{"formula": "ordered Cs0.25K0.75Cl", "sg": "Pm-3m, #221", "case": "+0.8% (001) biaxial strain", "xc": "CHGNet 0.3.0 (machine-learned potential)", "remark": "without LO-TO splitting", "highest Γ-point phonon frequency [cm⁻¹]": 154}
{"formula": "CuLu2NaO4", "sg": "I-4m2, #119", "xc": "GGA-PBEsol", "remark": "without LO-TO splitting", "highest Γ-point phonon frequency [cm⁻¹]": 481}